First-principles data

[r²SCAN] CmRhAl (Pnma): ρ = 10.67 g cm⁻³, energy relative to competing phases = -44 meV per atom, E_coh per atom = 5.14 eV atom⁻¹, total DOS at the Fermi energy = 0.58 per eV per atom
[r²SCAN+U] chromium(II) fluoride (CrF2) (I4/mcm): ρ = 3.48 g cm⁻³ [observed: CrF2 (monoclinic, P21/c): density 3.79 g/cm³]
[r²SCAN+D4] PaXeF9 (P1): ρ = 5.31 g cm⁻³
[r²SCAN] lanthanum fluoride (LaF3) (P63/mmc), spin-paired calculation: ρ = 5.92 g cm⁻³, E_coh per atom = 6.13 eV atom⁻¹ [observed: LaF3 (P-3c1): density 5.94 g/cm³ (given as specific gravity), cohesive energy 6.13 eV per atom (heats of formation)]
[r²SCAN+rVV10] YHBr (R-3m): ρ = 4.65 g cm⁻³, E_coh per atom = 4.18 eV atom⁻¹, total DOS at the Fermi energy = 0.147 per eV per atom
[r²SCAN] LuB3O6 (R3): ρ = 6.36 g cm⁻³, E_coh per atom = 6.83 eV atom⁻¹
[r²SCAN] Dy2CuGe4O12 (P-1): ρ = 5.78 g cm⁻³, energy relative to competing phases = 24 meV per atom
[r²SCAN+U+rVV10] rubidium lithium molybdenum chloride Rb2LiMoCl6 (P-6m2): ρ = 3.11 g cm⁻³, energy relative to competing phases = 44 meV per atom
[r²SCAN] gadolinium iridium silicide GdIrSi (Pnma): ρ = 11.50 g cm⁻³, energy relative to competing phases = 10 meV per atom, E_coh per atom = 6.33 eV atom⁻¹, total DOS at the Fermi energy = 0.33 per eV per atom
[r²SCAN+rVV10] rubidium technetium fluoride RbTcF5 (C2/c): ρ = 4.10 g cm⁻³, E_coh per atom = 4.41 eV atom⁻¹
[r²SCAN+rVV10] bismuth zinc oxide Bi2ZnO6 (P-31m): ρ = 8.48 g cm⁻³, energy relative to competing phases = 154 meV per atom, E_coh per atom = 3.66 eV atom⁻¹
[r²SCAN] NbReSi (Ima2): ρ = 11.36 g cm⁻³, energy relative to competing phases = -90 meV per atom, E_coh per atom = 6.79 eV atom⁻¹, total DOS at the Fermi energy = 0.43 per eV per atom
[r²SCAN] magnesium zinc carbide MgZnC (F-43m): ρ = 4.67 g cm⁻³, energy relative to competing phases = 377 meV per atom, E_coh per atom = 3.30 eV atom⁻¹
[r²SCAN] LaPtGa intermetallic (I41md): ρ = 9.52 g cm⁻³, total DOS at the Fermi energy = 0.70 per eV per atom
[r²SCAN] sodium copper iron oxide NaCuFe2O4 (P21): ρ = 3.87 g cm⁻³, energy relative to competing phases = 68 meV per atom, E_coh per atom = 4.66 eV atom⁻¹
[r²SCAN] K2NiF4-type Cs2CdCl4 (I4/mmm): ρ = 3.63 g cm⁻³, energy relative to competing phases = -11 meV per atom, E_coh per atom = 3.04 eV atom⁻¹
[GGA-PBE] Mg2In5Bi intermetallic (P4/mmm): ρ = 6.52 g cm⁻³, E_coh per atom = 2.16 eV atom⁻¹, total DOS at the Fermi energy = 0.47 per eV per atom
[r²SCAN] cerium tin arsenide Ce2Sn3As5 (R-3m): ρ = 6.53 g cm⁻³, energy relative to competing phases = 53 meV per atom, E_coh per atom = 3.90 eV atom⁻¹, total DOS at the Fermi energy = 0.50 per eV per atom
[r²SCAN+U] rhodochrosite (manganese carbonate) (R-3c): ρ = 3.69 g cm⁻³, energy relative to competing phases = -161 meV per atom [observed: density 3.7 g/cm³ (rhombohedral, single crystal)]
[r²SCAN+rVV10] PaPo2 (P4/nmm): ρ = 10.85 g cm⁻³, E_coh per atom = 4.44 eV atom⁻¹, total DOS at the Fermi energy = 1.085 per eV per atom
[r²SCAN] manganese cobalt nickel carbide MnCo2NiC (P4/mmm): ρ = 7.57 g cm⁻³, energy relative to competing phases = 87 meV per atom, E_coh per atom = 5.02 eV atom⁻¹, total DOS at the Fermi energy = 0.25 per eV per atom
[r²SCAN+U] titanium fluoride Ti7F27 (C2/m): ρ = 2.84 g cm⁻³, energy relative to competing phases = 7 meV per atom
[r²SCAN] YMn4Ag3 intermetallic (P4/mmm): ρ = 7.39 g cm⁻³, energy relative to competing phases = 66 meV per atom, E_coh per atom = 3.26 eV atom⁻¹, total DOS at the Fermi energy = 0.42 per eV per atom
[r²SCAN] Rb2NbOBr5 (I4mm): ρ = 3.84 g cm⁻³, energy relative to competing phases = 19 meV per atom, E_coh per atom = 3.69 eV atom⁻¹
[r²SCAN] CuAlS2 (P3m1): ρ = 3.91 g cm⁻³, E_coh per atom = 4.18 eV atom⁻¹ [observed: CuAlS2 (chalcopyrite, I-42d): density 3.47 g/cm³]
[GGA-PBE] CsRb2KAu4 (P4/mmm): ρ = 5.15 g cm⁻³, energy relative to competing phases = 31 meV per atom, E_coh per atom = 2.17 eV atom⁻¹
[r²SCAN+D4] La2SeS2 (Pnma): ρ = 5.39 g cm⁻³, energy relative to competing phases = -10 meV per atom
[r²SCAN] Sr4MnO5 (Cmcm): ρ = 4.96 g cm⁻³, energy relative to competing phases = 52 meV per atom, E_coh per atom = 5.20 eV atom⁻¹, total DOS at the Fermi energy = 0.06 per eV per atom
[r²SCAN] TlPbLaSe6 (I422): ρ = 6.64 g cm⁻³, energy relative to competing phases = 53 meV per atom, E_coh per atom = 3.52 eV atom⁻¹
[r²SCAN] rubidium magnesium arsenide RbMgAs (P-6m2): ρ = 3.17 g cm⁻³, E_coh per atom = 2.45 eV atom⁻¹
[GGA-PBE] LiTaIrAl intermetallic (F-43m): ρ = 11.56 g cm⁻³, E_coh per atom = 5.80 eV atom⁻¹
[r²SCAN+U] MnSe2O5 (C2/c): ρ = 4.27 g cm⁻³ [observed: MnSe2O5 (ZnSe2O5 type, Pbcn): density 4.2 g/cm³ (single crystal)]